compound & method & volume [Å³ per atom] \\
\hline
cubic magnesium fluorozirconate & PBE & 16.4 \\